Computed values

According to r²SCAN, Ru substituting for Hf in tetragonal SrHfO3 in I4/mcm (1 in 6) has a total spin magnetic moment of the cell of 2 μB and a largest on-site spin moment of 1.271 μB. According to LDA+U, Sb substituting for Co in PtCoO2 in R-3m (1 in 7) has a mean density of states in a window of roughly ±0.4 eV centred on EF of 0.445 states/eV per atom.